First-principles data

1. AgCu2P7Sn in P2_1, no. 4: HSE06 magnetic moment per atom 0.00 μB per atom
2. Hf7O16Sn in I-4m2, no. 119: PBEsol magnetic moment per atom 0.00 μB per atom
3. FNi2O4V in P2_1/c, no. 14: r2SCAN+U magnetic moment per atom 0.00 μB per atom
4. LuS2 in Pnma: vdW-DF3-opt2 magnetic moment per atom 0.00 μB per atom
5. Li3GaGe2 in Cmcm: r2SCAN+rVV10 magnetic moment per atom 0.00 μB per atom
6. Co2Fe9Si4V in Cmmm, no. 65: r²SCAN magnetic moment per atom 1.20 μB per atom
7. Au3CsIn4 in P4/mmm, no. 123: r²SCAN magnetic moment per atom 0.00 μB per atom
8. N5Zr6 in I4/mmm, no. 139: r²SCAN (remark: the magnetic order is undecided) magnetic moment per atom 0.00 μB per atom
9. La5Ni2B2N5 in I4/mmm: r²SCAN magnetic moment per atom 0.00 μB per atom
10. Be2GeLa2O7 in P-42_1m, no. 113: HSE06 magnetic moment per atom 0.00 μB per atom
11. ordered CuIn1.5Al0.5 in P4/mmm, no. 123: r²SCAN magnetic moment per atom 0.00 μB per atom
12. InNaTe2 in Ibam, no. 72: r2SCAN+rVV10 magnetic moment per atom 0.00 μB per atom
13. N3Ti3Zr in R3m, no. 160: r²SCAN magnetic moment per atom 0.00 μB per atom
14. LaYTi2O5S2 in I4mm: r²SCAN magnetic moment per atom 0.00 μB per atom
15. N6Re2WZr in Cmcm, no. 63: r²SCAN magnetic moment per atom 0.00 μB per atom
16. Na2NiO4Pb in P2/m, no. 10: r2SCAN+U magnetic moment per atom 0.00 μB per atom
17. Ag2Cl6Ge in P-31m, no. 162: r2SCAN+rVV10 magnetic moment per atom 0.00 μB per atom
18. CsLuO8W2 in P-3m1, no. 164: r²SCAN magnetic moment per atom 0.00 μB per atom
19. Sr2RuC18H18Br2Cl4 in P-1: r2SCAN+rVV10 magnetic moment per atom 0.00 μB per atom
20. Cs3NaMgSe2I2 in I-4m2: r2SCAN+rVV10 magnetic moment per atom 0.00 μB per atom
21. Au2Ta in P6/mmm, no. 191: r2SCAN+rVV10 magnetic moment per atom 0.00 μB per atom
22. Ba3Al8SnTe16 in C2: r²SCAN magnetic moment per atom 0.00 μB per atom
23. HfN4TaTi2 in C2/m, no. 12: r²SCAN magnetic moment per atom 0.00 μB per atom
24. ordered In0.8Ga0.2Pb in P4/m, no. 83: r²SCAN magnetic moment per atom 0.00 μB per atom